We ran DFT-r2SCAN on tetragonal FeCoNi4Zn2C2 in I4/mmm, tetragonal and found that its density ρ is 8.150 g/cc, its nearest-neighbor distance averaged over all atoms is 2.004 Å, its a is 5.301 Å, its unit-cell parameter c is 7.314 Å and its avg. NN distance at the Fe site (2 neighbors) is 1.824 Å.
When tetragonal Pd5Ag4 in I4/mmm, tetragonal is calculated with DFT-r2SCAN (remark: doubtful: two programs disagree under PBEsol), the optical constant n at 193 nm is 0.909.
We ran DFT-HSE06 on trigonal ZrV2Se4Te2 in P3m1, trigonal (spins antiparallel between neighbouring (10-10) planes) and found that its largest local magnetic moment (spin contribution) is 1.658 μB.
We ran HSE12s on monoclinic C2H6Zn in P2_1/c, monoclinic and found that its effective mass of electrons is 1.23 m_0.
We ran HSEsol on V2GaC in P63/mmc (-2.4% biaxial strain in the (10-10) plane) and found that its average DOS within approximately ±0.2 eV of the Fermi level is 0.406 states/eV per atom, its strain energy per atom is 19.34 meV atom⁻¹ and its mean biaxial stress (tension positive) is -11.88 GPa.
We ran DFT-PBEsol on NbMnRuGa in F-43m (-3% biaxial strain in the (001) plane) and found that its average DOS within approximately ±0.2 eV of the Fermi level is 0.850 states/eV per atom, its ⟨vF⟩ is 2.188 10⁵ m/s, its spin polarization P close to the Fermi level is -77.40 %, its largest local magnetic moment (spin contribution) is 0.899 μB, its magnetocrystalline anisotropy energy (positive for an easy axis) is -0.003 meV atom⁻¹ and its magnetocrystalline anisotropy energy density (positive for an easy axis) is -0.039 MJ/m³.
When tetragonal Mo4Fe in I4/m, tetragonal is calculated with DFT-r2SCAN, the net magnetic moment μ is 0.54 μB per atom.
When cubic TiFe5 in F-43m, cubic is calculated with SevenNet-l3i5 (machine-learned potential), the frequency of the lowest Γ-point optical mode (negative values denote imaginary frequencies) is 96.89 cm-1.
We ran mBEEF on monoclinic Cs2SrSnGeTe4 in Cm, monoclinic and found that its effective mass of electrons is 0.36 m_0.
We ran DFT-HSE06 on tetragonal Cs4RbAuO2Te in P4/mmm, tetragonal (using the Cs4RbAuO2Se cell parameters) and found that its theoretical minimum vertical band gap is 2.335 eV.
When monoclinic ScGaAl2N4 in Cm, monoclinic is calculated with DFT-r2SCAN, the V/N is 11.6 Å3/atom.
We ran PBEsol+DMFT on orthorhombic Hf2V2CN3 in Cmmm, orthorhombic and found that its maximum PM-phase persistent d-shell moment is 0.569 μB, its largest instantaneous d-electron local moment is 1.844 μB and its m*/m_band is 1.691.